{"compound": "ordered CsO3I0.5Br0.5", "space_group": "#8", "method": "PBEsol", "a-axis lattice constant [Å]": 6.542, "lattice constant b [Å]": 6.456, "c [Å]": 9.282, "crystal density [g/cm^3]": 4.819, "⟨d_NN⟩ [Å]": 2.036, "β (conventional cell) [°]": 91.11}
{"compound": "Na8MnAs4", "space_group": "#227", "method": "PBE", "a-axis lattice constant [Å]": 13.75}
{"compound": "InCuO", "space_group": "#67", "method": "LDA", "a-axis lattice constant [Å]": 5.868, "lattice constant b [Å]": 8.544, "c [Å]": 3.852, "crystal density [g/cm^3]": 6.686, "⟨d_NN⟩ [Å]": 1.972}
{"compound": "Ti12BCSi4", "space_group": "P-62m", "method": "PBE", "a-axis lattice constant [Å]": 6.758, "c [Å]": 6.579, "crystal density [g/cm^3]": 4.528, "⟨d_NN⟩ [Å]": 2.479, "minimum distance from Si to its nearest neighbors [Å]": 2.637, "distance from Si to its farthest first-shell neighbor [Å]": 2.646}
{"compound": "RhTe2", "space_group": "#58", "method": "PBEsol", "a-axis lattice constant [Å]": 5.395, "lattice constant b [Å]": 6.402, "c [Å]": 4.071, "crystal density [g/cm^3]": 8.458, "⟨d_NN⟩ [Å]": 2.640, "minimum distance from Te to its nearest neighbors [Å]": 2.640, "measured": "RhTe2 (pyrite, Pa-3): density = 8.89 g/cm³ (polycrystal, X-ray density from lattice parameter)"}
{"compound": "SrNi2O3", "space_group": "Pmmn", "method": "PBE+U", "a-axis lattice constant [Å]": 3.832, "lattice constant b [Å]": 12.27, "c [Å]": 3.598}
{"compound": "Hf3SnO8", "space_group": "#115", "method": "PBEsol", "a-axis lattice constant [Å]": 3.556, "c [Å]": 10.43, "crystal density [g/cm^3]": 9.846, "⟨d_NN⟩ [Å]": 2.045}
{"compound": "WSeS", "space_group": "#164", "method": "PBE+D3(BJ)", "a-axis lattice constant [Å]": 3.214, "c [Å]": 24.94, "crystal density [g/cm^3]": 8.776, "⟨d_NN⟩ [Å]": 2.473, "minimum distance from S to its nearest neighbors [Å]": 2.420, "distance from S to its farthest first-shell neighbor [Å]": 2.421}
{"compound": "Fe3ZnC", "space_group": "#221", "method": "PBE", "a-axis lattice constant [Å]": 3.784, "crystal density [g/cm^3]": 7.505, "⟨d_NN⟩ [Å]": 2.049, "minimum distance from C to its nearest neighbors [Å]": 1.892, "distance from C to its farthest first-shell neighbor [Å]": 1.892}
{"compound": "Ta2O5", "space_group": "#25", "system": "under uniaxial strain of +0.5% in the [001] direction", "method": "r2SCAN", "a-axis lattice constant [Å]": 3.836, "lattice constant b [Å]": 7.314, "c [Å]": 6.229, "crystal density [g/cm^3]": 8.397, "⟨d_NN⟩ [Å]": 1.936, "minimum distance from Ta to its nearest neighbors [Å]": 1.921, "measured": "unstrained Ta2O5 (phase not stated): density = 8.2 g/cm³ (given as specific gravity)"}
{"compound": "SrAl2TiO6", "space_group": "#155", "system": "at a pressure of 12 GPa", "method": "PBEsol", "a-axis lattice constant [Å]": 5.105, "c [Å]": 12.54, "crystal density [g/cm^3]": 5.022, "⟨d_NN⟩ [Å]": 1.890, "average distance from the Ti site to its 3 nearest neighbors [Å]": 1.901}
{"compound": "SnGe2O6", "space_group": "#5", "system": "biaxially strained by -2.4% in the (001) plane", "method": "r2SCAN", "a-axis lattice constant [Å]": 8.928, "lattice constant b [Å]": 4.821, "c [Å]": 5.932, "crystal density [g/cm^3]": 4.682, "⟨d_NN⟩ [Å]": 1.769, "minimum distance from O to its nearest neighbors [Å]": 1.738}
{"compound": "Eu2SrCl6", "space_group": "#136", "method": "PBE+U", "a-axis lattice constant [Å]": 6.761, "c [Å]": 13.46}
{"compound": "Zn2SSe", "space_group": "P3m1", "system": "+1% uniaxial strain along [0001]", "method": "PBEsol", "a-axis lattice constant [Å]": 3.876, "c [Å]": 19.28, "crystal density [g/cm^3]": 4.802, "⟨d_NN⟩ [Å]": 2.369, "minimum distance from S to its nearest neighbors [Å]": 2.326, "distance from S to its farthest first-shell neighbor [Å]": 2.359}
{"compound": "Mn3SnN", "space_group": "#166", "system": "at a pressure of 12 GPa", "method": "PBE", "a-axis lattice constant [Å]": 5.349, "c [Å]": 6.793, "crystal density [g/cm^3]": 8.806, "⟨d_NN⟩ [Å]": 2.067, "minimum distance from N to its nearest neighbors [Å]": 1.915, "distance from N to its farthest first-shell neighbor [Å]": 1.915}
{"compound": "CdSnSbBi", "space_group": "#160", "system": "biaxially strained by -0.75% in the (0001) plane", "method": "PBEsol", "a-axis lattice constant [Å]": 4.657, "c [Å]": 22.58, "crystal density [g/cm^3]": 6.600, "⟨d_NN⟩ [Å]": 2.806, "minimum distance from Cd to its nearest neighbors [Å]": 2.727, "distance from Cd to its farthest first-shell neighbor [Å]": 3.007}
{"compound": "HfZr5N6", "space_group": "#187", "method": "r2SCAN", "a-axis lattice constant [Å]": 3.177, "c [Å]": 16.44, "crystal density [g/cm^3]": 8.303, "⟨d_NN⟩ [Å]": 2.285, "minimum distance from Hf to its nearest neighbors [Å]": 2.268, "distance from Hf to its farthest first-shell neighbor [Å]": 2.268}
{"compound": "IrNi3CuAl5", "space_group": "#99", "method": "r2SCAN", "a-axis lattice constant [Å]": 2.911, "c [Å]": 14.55, "crystal density [g/cm^3]": 7.636, "⟨d_NN⟩ [Å]": 2.507}
{"compound": "V2Ni", "space_group": "Fm-3m", "system": "at 3 GPa", "method": "PBE", "a-axis lattice constant [Å]": 5.552, "crystal density [g/cm^3]": 6.232, "⟨d_NN⟩ [Å]": 2.404, "minimum distance from V to its nearest neighbors [Å]": 2.404, "distance from V to its farthest first-shell neighbor [Å]": 2.404, "volume change [%]": -1.823}
{"compound": "FeGa2P3O12", "space_group": "#5", "method": "PBE+U", "a-axis lattice constant [Å]": 8.866, "lattice constant b [Å]": 5.014, "c [Å]": 11.35, "β (conventional cell) [°]": 90.60}
{"compound": "Mo10Ge3Si3", "space_group": "Fmm2", "system": "-0.8% uniaxial strain along [100]", "method": "PBE", "a-axis lattice constant [Å]": 4.902, "lattice constant b [Å]": 13.88, "c [Å]": 13.85, "crystal density [g/cm^3]": 8.891, "⟨d_NN⟩ [Å]": 2.535, "minimum distance from Ge to its nearest neighbors [Å]": 2.568}
{"compound": "LiHTa2O6", "space_group": "#146", "method": "PBE", "a-axis lattice constant [Å]": 5.126, "c [Å]": 15.25, "crystal density [g/cm^3]": 6.689, "⟨d_NN⟩ [Å]": 1.811}
{"compound": "ordered Ta0.5Nb0.5N", "space_group": "#38", "system": "under uniaxial strain of -0.5% in the [100] direction", "method": "r2SCAN", "a-axis lattice constant [Å]": 5.584, "lattice constant b [Å]": 2.964, "c [Å]": 15.40, "crystal density [g/cm^3]": 11.80, "⟨d_NN⟩ [Å]": 2.196, "minimum distance from N to its nearest neighbors [Å]": 2.186}
{"compound": "BaSrTi2O6", "space_group": "P4/mmm", "method": "PBEsol", "a-axis lattice constant [Å]": 5.576, "c [Å]": 3.937, "crystal density [g/cm^3]": 5.652, "⟨d_NN⟩ [Å]": 2.131}
{"compound": "wurtzite AlSb", "system": "biaxially strained by +1% in the (0001) plane", "method": "PBE", "a-axis lattice constant [Å]": 4.438, "c [Å]": 7.202, "crystal density [g/cm^3]": 4.021, "⟨d_NN⟩ [Å]": 2.709, "minimum distance from Sb to its nearest neighbors [Å]": 2.709, "distance from Sb to its farthest first-shell neighbor [Å]": 2.713, "measured": "unstrained AlSb (F-43m): density = 4.26 g/cm³ (300 K)"}
{"compound": "InAlSb2", "space_group": "P3m1", "method": "r2SCAN", "a-axis lattice constant [Å]": 4.487, "c [Å]": 7.402, "crystal density [g/cm^3]": 4.958, "⟨d_NN⟩ [Å]": 2.719, "minimum distance from Sb to its nearest neighbors [Å]": 2.681, "distance from Sb to its farthest first-shell neighbor [Å]": 2.839}
{"compound": "ordered Sc0.5In0.5N", "space_group": "#123", "system": "under uniaxial strain of +1.5% in the [001] direction", "method": "PBEsol", "a-axis lattice constant [Å]": 3.201, "c [Å]": 4.669, "crystal density [g/cm^3]": 6.518, "⟨d_NN⟩ [Å]": 2.263, "minimum distance from In to its nearest neighbors [Å]": 2.263, "distance from In to its farthest first-shell neighbor [Å]": 2.335}
{"compound": "Cu3Mn3AsSb2", "space_group": "P3m1", "method": "PBEsol", "a-axis lattice constant [Å]": 4.174, "c [Å]": 10.20, "crystal density [g/cm^3]": 7.272, "⟨d_NN⟩ [Å]": 2.514}
{"compound": "TiMo2C3", "space_group": "#187", "system": "biaxially strained by +3% in the (0001) plane", "method": "PBE", "a-axis lattice constant [Å]": 3.032, "c [Å]": 16.59, "crystal density [g/cm^3]": 6.933, "⟨d_NN⟩ [Å]": 2.206, "minimum distance from Mo to its nearest neighbors [Å]": 2.180, "distance from Mo to its farthest first-shell neighbor [Å]": 2.253}
{"compound": "Sr2MnCoO6", "space_group": "P4/mmm", "method": "PBE", "a-axis lattice constant [Å]": 3.807, "c [Å]": 7.789, "crystal density [g/cm^3]": 5.664, "⟨d_NN⟩ [Å]": 2.064, "minimum distance from O to its nearest neighbors [Å]": 1.904, "distance from O to its farthest first-shell neighbor [Å]": 1.976}
{"compound": "Ru3Ga4", "space_group": "#12", "system": "biaxially strained by +0.5% in the (100) plane", "method": "PBEsol", "a-axis lattice constant [Å]": 11.56, "lattice constant b [Å]": 4.088, "c [Å]": 5.123, "crystal density [g/cm^3]": 8.517, "⟨d_NN⟩ [Å]": 2.512, "minimum distance from Ga to its nearest neighbors [Å]": 2.525}
{"compound": "Zr2TiPtSi4", "space_group": "#6", "system": "biaxially strained by +2% in the (100) plane", "method": "r2SCAN", "a-axis lattice constant [Å]": 5.181, "lattice constant b [Å]": 3.884, "c [Å]": 6.629, "crystal density [g/cm^3]": 6.777, "⟨d_NN⟩ [Å]": 2.542, "minimum distance from Si to its nearest neighbors [Å]": 2.423}